Simulation summary

[HISS] PtNi5Al6 in Cmmm, (010) surface, 18.5 Å film: work function Φ = 5.0 eV
[DFT-HSE06] Mg2La8Ag4ZnCu in P2/m (remark: doubtful: the cell and its end members may not have kept one structure): excess enthalpy over a mechanical mixture of R-3m MgLa4Ag2Zn and R-3m MgLa4Ag2Cu = -1.373 meV/atom
[PET-MAD-S 1.6 (machine-learned potential)] In3AlAs2Sb2 in P3m1, #156: lowest optical phonon frequency at Γ (imaginary shown as negative) = 30.92 cm^-1
[optB86b-vdW] Ti3Sn in Pm-3m, #221, Cr incorporated on the Sn sublattice (Cr_Sn), 1 in every 8 substituted: density of states within about 0.4 eV of the Fermi energy = 1.387 states/eV per atom
[DFT-r2SCAN] (100)-oriented AuCu2SiS4 surface in I-42m, #121, thickness t = 13.4 Å: γ_surf = 0.5 J m-2
[GFN1-xTB (tight binding)] Ge2Si13As in P1, far pair: calculated maximum bandgap in the neighbourhood of the Fermi energy = 0.399 eV, calculated occupied-unoccupied gap = 0.000 eV
[rev-vdW-DF2] Ba4Ag2Ga in R-3m, #166, neutral Ba vacancy (V_Ba) (5-fold site), 28 atoms/cell: density of states within about 0.4 eV of the Fermi energy = 0.866 states/eV per atom
[DFT-HSE06] AgAuSn in F-43m, #216, neutral Au vacancy (V_Au), 24 atoms/cell: density of states within about 0.4 eV of the Fermi energy = 0.335 states/eV per atom
[PET-OMat-S (machine-learned potential)] VPt14Zn in P4/mmm, #123, Au incorporated on the Pt sublattice (Au_Pt) (site 1 of 5), 1 in every 28 substituted: ΔE_sub = 0.1 eV
[BEEF-vdW] Fr2Pd3Te4 in Fmmm, Sr atom occupying a Fr lattice site, sublattice concentration 1/8: calculated maximum bandgap in the neighbourhood of the Fermi energy = 0.427 eV, calculated occupied-unoccupied gap = 0.000 eV
[r2SCAN+rVV10] TiRh4Al3 in P4/mmm, #123, neutral Rh vacancy (V_Rh), relative to the pure elements, supercell of 32 atoms: defect formation enthalpy ΔH_f = 1.9 eV
[DFT-r2SCAN] Li5HF4 in R-3m, #166, neutral Li vacancy (V_Li) (site 2 of 3), 40 atoms/cell: average displacement of first-nearest-neighbor atoms away from the defect site = 0.105 Å, greatest distance moved by any host atom = 0.161 Å
[DFT-r2SCAN] Hf2TiGe2 in P4/mbm: average volume per atom = 18 Å³ per atom
[DFT-HSE06] (11-20)-oriented Rh2Co3Ni surface in P3m1, #156, thickness t = 3.9 Å: density of states within about 0.2 eV of the Fermi energy = 0.248 states/eV per atom, near-E_F spin polarization = 3.16 %, max. atomic spin moment m_s = 2.303 μB
[DFT (LDA)] YZnPS in R-3m, #166, 2D sheet, 1-layer: conduction band minimum below the vacuum level = 5.3 eV
[PET-OMat-S (machine-learned potential)] Ba2AuSn3 in Fmmm, #69, Sb incorporated on the Sn sublattice (Sb_Sn) (site 1 of 2), 1 in every 12 substituted: ΔE_sub = -0.2 eV
[DFT-PBEsol] Zr6CoSn2 in P-62m, #189, neutral Zr-on-Sn antisite (Zr_Sn), relative to the pure elements, supercell of 27 atoms: defect formation enthalpy ΔH_f = 1.8 eV
[PET-OMat-S (machine-learned potential)] PtPd3Ga4 in R3, neutral Pd-on-Pt antisite, 32-atom cell, from the pure elements: defect formation enthalpy ΔH_f = 0.0 eV
[DFT-PBEsol] (11-20)-oriented Pb3Se2Te surface in P-3m1, #164, thickness t = 8.8 Å: γ_surf = 0.4 J m-2
[MACE-MPA-0 (machine-learned potential)] CaTaNb2O8 in Cm, #8: formation energy per atom = -2.9 eV per atom
[DFT-PBEsol] (100)-oriented CaMnNiP2 surface in I-4m2, #119, thickness t = 5.7 Å: net spin moment = 0.3 μB/atom
[r2SCAN+rVV10] calcium orthostannate in Pbam, #55, Si incorporated on the Sn sublattice (Si_Sn), 1 in every 4 substituted: ΔE_sub = -1.8 eV
[B1WC] InSiTe3 in P-31m, #162, W incorporated on the Te sublattice (W_Te), 1 in every 18 substituted (remark: doubtful): net spin magnetic moment per cell = 2 μB, max. atomic spin moment m_s = 1.137 μB
[MACE-MPA-0 (machine-learned potential)] Mg8Ga in I4/mmm, #139: formation energy per atom = 0.0 eV per atom
[DFT-HSE06] MnCo6P4 in P-6m2, #187, neutral Co vacancy (V_Co) (11-fold site), relative to the pure elements, supercell of 33 atoms (remark: doubtful: it includes the strain energy of another functional's geometry): defect formation enthalpy ΔH_f = 1.3 eV
[DFT (LDA)] MoPt2Si3 in Pmc21, #26, Sn incorporated on the Si sublattice (Sn_Si) (next to 1 Mo, 5 Pt and 2 Si), 1 in every 12 substituted: density of states within about 0.4 eV of the Fermi energy = 0.225 states/eV per atom
[DFT-HSE06] K2BaSnI6 in R3, Rb atom occupying a K lattice site (site 1 of 2), sublattice concentration 1/6: calculated maximum bandgap in the neighbourhood of the Fermi energy = 3.619 eV, calculated occupied-unoccupied gap = 3.619 eV
[DFT-r2SCAN] δ′-NbN in P63/mmc: length of lattice vector a = 2.970 Å, c-axis lattice parameter = 5.579 Å, ρ = 8.330 g/cm3, mean NN distance = 2.210 Å, mean interatomic distance between niobium and its 6 nearest neighbouring atoms = 2.210 Å; vs lab value: a = 2.968, c = 5.535 Å (δ (NbN II), hexagonal, X-ray powder diffraction); NbN (hexagonal): density 8.4 g/cm³
[HSE12s] (001)-oriented In4Bi surface in C2/m, #12, thickness t = 16.5 Å (remark: doubtful): density of states within about 0.2 eV of the Fermi energy = 0.416 states/eV per atom
[MACE-MPA-0 (machine-learned potential)] HfTi5C3N3 in P4mm, #99, neutral C-on-N antisite (C_N) (site 3 of 3), relative to the pure elements, supercell of 48 atoms: defect formation enthalpy ΔH_f = 1.8 eV
[DFT-PBEsol] Ca2PtAu in Amm2, (010) surface, 7.8 Å film: γ_surf = 0.9 J m-2
[HSE06+D3(BJ)-ATM] MoVSe4 in P-6m2, #187, neutral Mo vacancy (Vac_Mo), 24 atoms/cell: net spin magnetic moment per cell = 5.692 μB, max. atomic spin moment m_s = 1.297 μB